monoclinic BaCaCrF7 (P2/c) by hybrid DFT (HSE06) → heat of formation -3.7 eV atom⁻¹
tetragonal BaMgAsF (P4/nmm) by diffusion Monte Carlo on cohesion (with LDA's fixed nodes) → cohesive energy E_coh from diffusion quantum Monte Carlo 4.13 eV atom⁻¹
monoclinic BaRh2Ge2As4 (P2/m), non-spin-polarized by DFT (r2SCAN) → heat of formation -0.4 eV atom⁻¹
tetragonal TaOs2 (I4_1/amd), along: 0 0 1 by DFT (r2SCAN) → ideal strength under tension parallel to c 41.5 GPa, critical tensile strain ε_c at peak stress 18 %
MnFeGa2 (Pmmn) by DFT (r2SCAN) → magnetization M 0.0 μB per atom
orthorhombic Zr5N6 (Cmcm) by DFT (r2SCAN) → DOS at the Fermi level 0.244 per eV per atom
rhombohedral Cs7TlMg4CoMn3(CN)24 (R3m) by DFT (r2SCAN) (remark: the magnetic order is undecided) → magnetization M 0.0 μB per atom
triclinic Sr9Rh2Ag4 (P-1) by DFT (r2SCAN) → crystal density 4.76 g/cm^3, energy relative to the most stable decomposition products 5 meV atom⁻¹, cohesive energy 2.81 eV atom⁻¹, DOS at the Fermi level 0.49 per eV per atom
monoclinic CoCrZrO5 (Cc) by r2SCAN+U → magnetization M 0.1 μB per atom
HfVO3 (Pnma) by r2SCAN+U → crystal density 7.93 g/cm^3
AlVO2(BO3) (P21/c) by r2SCAN+U (remark: the magnetic order is undecided) → magnetization M 0.0 μB per atom
LiNbO3-type FeInO3 by hybrid DFT (HSE06) → mean AM spin splitting at the HSE06 level 0.041 eV
Ta2VN5 (P63/mmc) by DFT (r2SCAN) → magnetization M 0.0 μB per atom
Cs2PtI4Cl2 (P42/mnm) by hybrid DFT (HSE06) → calculated smallest direct gap 1.56 eV
orthorhombic Bi2ZrSnS6 (Pmn2_1), non-spin-polarized by r2SCAN+rVV10 → heat of formation -0.8 eV atom⁻¹
tetragonal AgGaS2 (I4/mcm) by DFT (r2SCAN) → crystal density 5.20 g/cm^3, energy relative to the most stable decomposition products 165 meV atom⁻¹, cohesive energy 3.37 eV atom⁻¹; vs measured: AgGaS2 (chalcopyrite, I-42d): density 4.72 g/cm³ (X-ray)
monoclinic Ba2Fe2Zn2GeAs3 (Pm) by DFT (r2SCAN) → cell volume per atom 22 Å3/atom
monoclinic Co6O7 (C2/m) by r2SCAN+U+rVV10 → cell volume per atom 10 Å3/atom
PrBi2O4Cl (P4/mmm) by r2SCAN+rVV10 (remark: 4f moments left out) → magnetization M 0.0 μB per atom
monoclinic MnFeIn2O6 (P2_1/c) by DFT (r2SCAN) → crystal density 6.72 g/cm^3, energy relative to the most stable decomposition products 72 meV atom⁻¹, cohesive energy 4.77 eV atom⁻¹
YScVFe3 (P63mc), double counting: fixed, bands: pbesol, kelvin: 600 by PBEsol+DMFT at 600 K with a fixed double counting, paramagnetic → gap in the paramagnetic DMFT spectral function 0.0 eV, DMFT quasiparticle mass enhancement m*/m_b 2.13, DMFT electronic specific heat coefficient per formula unit 69.5 mJ/(mol K²), maximum single-axis long-lived local moment of the paramagnetic phase from DMFT 0.96 Bohr magnetons, largest DMFT instantaneous on-site magnetic moment (z component) 2.07 Bohr magnetons
rhombohedral AuGeP (R3m) by r2SCAN+rVV10 → crystal density 7.76 g/cm^3, cohesive energy 3.90 eV atom⁻¹
tetragonal ordered Rb0.5Li0.5NO3 (I-42d) by DFT (r2SCAN) → crystal density 2.40 g/cm^3, energy relative to the most stable decomposition products 27 meV atom⁻¹, cohesive energy 3.91 eV atom⁻¹
monoclinic YGaMoO6 (P2_1/c) by DFT (r2SCAN) → cell volume per atom 11 Å3/atom